Simulation summary

SevenNet-0 (machine-learned potential) run on Fe5Ni3 [Cmmm] finished: B_0 = 179 GPa
DFT-PBEsol run on SnSi5 [Imm2], -2% biaxial strain in the (001) plane finished: lattice parameter a = 3.885 angstrom, unit cell dimension b = 11.65 angstrom, c = 5.718 angstrom, calculated density = 3.324 g/cm^3, average nearest-neighbour interatomic distance = 2.368 angstrom, minimum first-shell distance around Sn = 2.536 angstrom
DFT-PBE run on TaVO5 [I4mm] finished: formation energy = -2.35 eV atom⁻¹
SevenNet-l3i5 (machine-learned potential) run on Ti2WN3 [Immm] finished: V/N = 9.8 Å³/atom
HSE06@PBE run on zinc metasilicate (ZnSiO3) [Ibam], +1.2% uniaxial strain along [001] finished: calculated bandgap energy = 5.25 eV
DFT-PBEsol run on NaLiTi2O4 [C2/m], +2% biaxial strain in the (001) plane, other dimensions held finished: electronic density of states near the Fermi level (within about 0.2 eV) = 0.474 states/eV per atom, strain energy = 7.011 meV/atom, average in-plane stress (tensile positive) = 5.902 GPa
rev-vdW-DF2 run on Sn6S [P-31c], +0.5% biaxial strain in the (0001) plane finished: lattice parameter a = 6.303 angstrom, c = 10.78 angstrom, calculated density = 6.665 g/cm^3, average nearest-neighbour interatomic distance = 2.865 angstrom, minimum first-shell distance around S = 2.865 angstrom, longest center-to-vertex distance in the S coordination polyhedron = 2.865 angstrom
DFT (LDA) run on ZnNiPCl [I-4m2], at 1.5 GPa finished: electronic density of states near the Fermi level (within about 0.2 eV) = 0.560 states/eV per atom
GW (G0W0@PBE) run on CsAu3Se2 [P-3m1], -1.5% biaxial strain in the (10-10) plane finished: calculated bandgap energy = 1.90 eV
PBE+D3(BJ) run on InGaS2 [P-6m2] finished: formation energy = -0.64 eV atom⁻¹
SCAN run on IrBi3 [Im-3] finished: electronic density of states near the Fermi level (within about 0.4 eV) = 0.346 states/eV per atom
PET-OMat-S (machine-learned potential) run on CdHgZnTe3 [P3m1] finished: B_0 = 36 GPa
DFT-PBEsol run on Pb3GeSn2 [Imm2], +4.5% biaxial strain in the (010) plane finished: V/N = 37.7 Å³/atom
MACE-MPA-0 (machine-learned potential) run on In3P2As [Imm2] finished: B_0 = 64 GPa
DFT-r2SCAN run on HfZrTiS6 [P3m1] (remark: doubtful: it includes the strain energy of another functional's geometry) finished: formation energy = -1.34 eV atom⁻¹
DFT-PBE run on In3GaSb4 [P-43m] finished: minimum optical phonon frequency ω_min at the Γ point (imaginary modes negative) = 34.10 cm⁻¹
DFT-PBE run on SnGeO2S2 [Cmmm], at 8 GPa finished: lattice parameter a = 6.479 angstrom, unit cell dimension b = 8.160 angstrom, c = 3.375 angstrom, calculated density = 5.349 g/cm^3, average nearest-neighbour interatomic distance = 2.100 angstrom, minimum first-shell distance around Ge = 1.962 angstrom
mBJ run on SnSi6Ge7 [C2] finished: calculated minimum direct band gap = 1.495 eV
LAK run on zinc-blende SnGe finished: B_0 = 47 GPa
DFT-PBE run on α-caesium perrhenate finished: formation energy = -2.02 eV atom⁻¹ [measured: CsReO4 (Pnma): formation enthalpy = -1076 kJ/mol (298 K)]
DFT (LDA) run on MoSSe, two-dimensional structure, +6% biaxial strain in its plane (remark: doubtful) finished: ionisation energy = 5.44 eV
DFT (LDA) run on Sn3Si3C2 [P3m1] finished: electronic density of states near the Fermi level (within about 0.2 eV) = 0.376 states/eV per atom
DFT-r2SCAN run on VCuI2F [P2/m] finished: calculated density = 5.310 g/cm^3, average nearest-neighbour interatomic distance = 2.449 angstrom, lattice parameter a = 4.066 angstrom, unit cell dimension b = 3.899 angstrom, c = 7.786 angstrom, β (conventional cell) = 101.1 deg
DFT-PBE run on HfZr2Se5Te, sheet finished: electron affinity (EA) = 4.98 eV